First-principles data

1. S diffusion into the Si-terminated NiSi2(111) surface, sulfur at 2.0 atoms per nm², moving from its lowest energy minimum at depths up to 2.58 Å to its lowest at depths of 2.58 to 5.16 Å: BEEF-vdW on rescaled rev-vdW-DF2 geometries (remark: not checked against measurements; a host atom moved far off its site; metastable, as a structure with a displaced host atom lies lower; a whole plane shifted sideways, so it may depend on the slab's size; not the effective barrier, as the route passes a lower minimum that would trap the atom) ETS − EIS without zero-point energy 0.89 eV
2. upward diffusion of subsurface fluorine at the Ni/Si-terminated (010) facet of NiSi, b < a < c setting, 1.7 F/nm², from the most stable site 2.15–4.3 Å deep to the most stable site within 2.15 Å of the surface: RPBE on rescaled rev-vdW-DF2 geometries (remark: not checked against measurements; a lower route may have been missed; the saddle leads to a state with a displaced host atom; not the effective barrier, as the route passes a lower minimum that would trap the atom) ETS − EIS without zero-point energy 0.18 eV
3. fluorine ingress at the Co/Si-terminated (100) face of CoSi, initial state: most stable subsurface site down to 2.15 Å, final state: most stable site 2.15–4.3 Å deep, moving atom: the most weakly adsorbed of 4 F per cell (5.1 nm⁻²), others remain adsorbed: BEEF-vdW on rescaled rev-vdW-DF2 geometries (remark: not checked against measurements; the saddle leads to a state with a displaced host atom; not the effective barrier, as the route passes a lower minimum that would trap the atom) ETS − EIS without zero-point energy 1.40 eV
4. O out-diffusion at the Pd(111) surface, 1.7 O atoms/nm², from the lowest-energy site at a depth of 2.15–4.3 Å to the lowest-energy site within 2.15 Å below the surface: r²SCAN+rVV10 on rescaled rev-vdW-DF2 geometries (remark: not checked against measurements; not the effective barrier, as the route passes a lower minimum that would trap the atom) ETS − EIS without zero-point energy 1.06 eV
5. outward diffusion of H at the Co/Si-terminated CoSi2(110) surface, 1.2 H atoms/nm², from its most stable site 2.15 to 4.3 Å deep to that up to 2.15 Å deep: RPBE on rescaled rev-vdW-DF2 geometries (remark: not checked against measurements; not the effective barrier, as the route passes a lower minimum that would trap the atom) ETS − EIS without zero-point energy 0.21 eV
6. surfaceward diffusion of C at C49-TiSi2(021) (Si termination), axes a < c < b, 1.2 C atoms/nm², from its most stable site 2.37 to 4.73 Å deep to that up to 2.37 Å deep: rev-vdW-DF2 (remark: not checked against measurements; the real surface would probably be partly covered by its own adatoms; a lower route may have been missed; not the effective barrier, as the route passes a lower minimum that would trap the atom) ETS − EIS without zero-point energy 1.78 eV
7. outward diffusion of C at the Al-terminated NiAl(100) surface, 1.5 C atoms/nm², from its most stable site 2.15 to 4.3 Å deep to that up to 2.15 Å deep: rev-vdW-DF2 (remark: not checked against measurements; not the effective barrier, as the route passes a lower minimum that would trap the atom) ETS − EIS without zero-point energy 0.05 eV
8. outdiffusion of oxygen at the NbSi2(10-12) surface with Si termination, 10 O adatoms per cell (9.8 per nm²), the least tightly bound one going from its lowest-energy absorbed state 2.15–4.3 Å deep to the lowest-energy one up to 2.15 Å deep, the rest staying on the surface: BEEF-vdW on rescaled rev-vdW-DF2 geometries (remark: not checked against measurements; the layer reconstructs the surface, and other reconstructions may be lower; not the effective barrier, as the route passes a lower minimum that would trap the atom) ETS − EIS without zero-point energy 0.81 eV
9. upward diffusion of subsurface chlorine at the Al/Rh-terminated (110) facet of RhAl, 1.3 Cl nm⁻², emergence from the most stable subsurface site (2.15–4.3 Å deep) to the most stable surface site: RPBE on rescaled rev-vdW-DF2 geometries (remark: not checked against measurements; the saddle leads to a state with a displaced host atom; not the effective barrier, as the route passes a lower minimum that would trap the atom) ETS − EIS without zero-point energy 0.02 eV